[vdW-DF-cx] ZrPd2Ag [P4/mmm, no. 123], (110) surface, d_slab = 9.7 Å (remark: doubtful: it includes the strain energy of another functional's geometry): specific surface energy = 1.69 J/m²
[PBEsol] Sc2Zn2Sn [P4/mbm, no. 127]: bulk elastic modulus = 85 GPa
[PET-OMat-S (machine-learned potential)] CrFe2Ni5 [I4/mmm, no. 139]: bulk elastic modulus = 172 GPa
[BEEF-vdW] Ti5NbCo6 [C2/m, no. 12]: electronic DOS in a window of about ±0.4 eV centered on the Fermi energy = 0.937 states/eV per atom